compound & symmetry & method & remark & formation energy [eV/atom] \\
\hline
ordered MoSe$_{1.5}$Te$_{0.5}$ & C2/m, No. 12 & optB88-vdW & - & -0.52 \\
Y4SeS2 & R-3m & DFT-r2SCAN & - & -1.91 \\
Na$_{4}$BaAs$_{2}$ & R$\bar{3}$m, No. 166 & OFR2 & doubtful: it includes the strain energy of another functional's geometry & -0.67 \\
Cu$_{3}$Al$_{5}$ & C2/m, No. 12 & DFT-PBEsol & - & -0.11 \\
La$_{3}$FeAl$_{3}$Si$_{2}$ & P$\bar{6}$2m, No. 189 & DFT-r2SCAN & - & -0.50 \\
Ag$_{2}$Ga$_{2}$TeSe$_{3}$ & Fmm2, No. 42 & AM05 & - & -0.33 \\
Ti3PdPt2Ge2Si & Amm2 & r2SCAN-L & - & -0.74 \\
Sc$_{6}$Sn$_{2}$S & P$\bar{3}$m1, No. 164 & AM05 & doubtful: it includes the strain energy of another functional's geometry & -0.78 \\
RbCO2 & Pbam & SevenNet-0+D3(BJ) (machine-learned potential) & - & -1.67 \\
Pt4Ni3PdGe4 & I-42m & DFT-r2SCAN & - & -0.37 \\
Ru$_{2}$PtAg & R3m, No. 160 & DFT-PBEsol & - & 0.11 \\
Ta$_{2}$ZnBr$_{6}$ & C2/m, No. 12 & HSE06+D3(BJ) & doubtful: it includes the strain energy of another functional's geometry & -0.91 \\